Simulation summary

- SrCaBi4O8 (space group Cm): DD-RSH-CAM calculated min. direct gap 4.626 eV, median optical transition energy 8.360 eV
- HgZn6Te7 (space group I-4m2): optB88-vdW calculated min. direct gap 0.842 eV
- orthorhombic AgCNS (space group Pnnm), +1% strain applied along the [001] axis: evGW0@r2SCAN calculated min. direct gap 4.029 eV
- Si2CN4 (space group Aea2): GFN1-xTB (tight binding) calculated min. direct gap 4.052 eV
- BaAg2TiTeS2Se (space group P1): HSE06 hybrid DFT calculated min. direct gap 1.940 eV, hole effective mass (harmonic mean over directions) 0.644 m0
- Ag2HfSO6 (space group Fm-3m): HSE06 hybrid DFT calculated min. direct gap 4.342 eV, hole effective mass (harmonic mean over directions) 2.381 m0
- C4H7BrINS2 (space group Cc), -3% uniaxial strain along [100]: M08-HX calculated min. direct gap 5.974 eV
- yttrium triiodide (space group P6_3/m), fixed NpI3 cell: HISS calculated min. direct gap 3.395 eV
- cubic trihafnium tetranitride (space group I-43d), biaxially strained by +3% in the (110) plane, cell otherwise fixed: rMS-RPBEl calculated min. direct gap 1.150 eV [experimental value: unstrained Hf3N4 (cubic Th3P4 type, I-43d): band gap 1.8 eV (nearly direct; spectroscopy combined with theory, soft X-ray spectroscopy)]
- Rb2Se5 (space group C2/m): r2SCAN+D3(BJ) calculated min. direct gap 1.307 eV
- Pb3HfMn2O9 (space group P-3m1): SCAN0 calculated min. direct gap 3.468 eV, largest on-site spin moment 2.850 μ_B
- Sn2SiSSe5 (space group P3m1), fixed Sn2GeSSe5 cell: HSE06 hybrid DFT calculated min. direct gap 1.292 eV
- LaY4ScO9 (space group Cm): r2SCAN meta-GGA calculated min. direct gap 4.340 eV
- C16H10HgN4O2 (space group P-1), at 1.5 GPa: rVV10 calculated min. direct gap 1.603 eV
- Ag4In4S6TeSe (space group P1), on the lattice of Ag4Tl4S6TeSe: SCAN0 calculated min. direct gap 2.084 eV
- C14H14Cl2ZnN2O (space group P-1), fixed C14H14Cl2HgN2O cell: HSE06+D3 calculated min. direct gap 2.930 eV
- CaBi2O6 (space group P-31m), -0.5% biaxial strain in the (10-10) plane: MN15 calculated min. direct gap 4.715 eV
- LiTlTiF6 (space group P312), +1.5% biaxial strain in the (0001) plane: DD-r2SCANH calculated min. direct gap 7.455 eV
- KCuSe (space group P63/mmc): HSE12 calculated min. direct gap 1.708 eV, median optical transition energy 5.902 eV
- Ca3In2As4 (space group C2/m): HSE06 hybrid DFT calculated min. direct gap 1.055 eV, hole effective mass (harmonic mean over directions) 0.533 m0
- Ca2TiO3F2 (space group P4/nmm): HSE06 hybrid DFT calculated min. direct gap 4.814 eV, hole effective mass (harmonic mean over directions) 1.342 m0
- RbMgBiCl6 (space group P312): r2SCAN0 calculated min. direct gap 6.088 eV, median optical transition energy 11.01 eV
- Xe (space group P63/mmc), at 6 GPa: HSE06+D3 calculated min. direct gap 7.837 eV, hole effective mass (harmonic mean over directions) 0.806 m0 [experimental value: Xe (fcc, Fm-3m) at ambient pressure: band gap 9.3 eV]
- Rb3Na3Cd6AsP5 (space group P31m): HSE06 hybrid DFT calculated min. direct gap 0.941 eV, hole effective mass (harmonic mean over directions) 0.159 m0
- NaClF (space group I4/mmm), +1.6% biaxial strain in the (110) plane, other dimensions held: HSE06 hybrid DFT calculated min. direct gap 3.827 eV, strain energy per atom 0.784 meV/atom, average in-plane stress (σxx + σyy)/2 (tensile > 0) 0.765 GPa
- silicon(IV) selenide (space group Ibam), +0.75% strain applied along the [100] axis: rev-vdW-DF2 (remark: doubtful: it relaxed to a cell whose proportions differ from the given one's by over 8%) calculated min. direct gap 1.641 eV
- Si2S3 (space group R-3): r2SCAN+rVV10 calculated min. direct gap 0.998 eV
- Sr4CaO5 (space group I4/m): B1WC calculated min. direct gap 4.747 eV
- Fr9Bi2Sb (space group Immm): mBEEF calculated min. direct gap 0.534 eV
- C11H15AuCl2N2O2 (space group P1): DFT-LDA calculated min. direct gap 1.528 eV
- Rb2HfClBr5 (space group I4mm): B3LYP calculated min. direct gap 4.737 eV
- Pb3Ti2SnO9 (space group Cm), -1.5% strain applied along the [001] axis: HSEsol calculated min. direct gap 3.808 eV